Calculated properties

- a-InZnO (In:Zn = 2:1), In atom (bonded to 5 O; 3.73 Å from the defect) at interstitial H (charge +1; as a hydroxyl; nearest metals Zn at 2.4 Å, Zn at 2.5 Å, In at 2.6 Å, Zn at 2.6 Å and Zn at 3.0 Å): r²SCAN (remark: not checked against measurements; a learned potential made the glass; without the cell's charged background, about 0.2 eV higher per unit of positive charge; with the core hole its sign may differ) initial-state In 1s binding-energy shift (relative to its element's mean in the defect-free film) 0.54 eV, initial-state In 1s binding-energy shift (relative to the same atom without the defect) 0.12 eV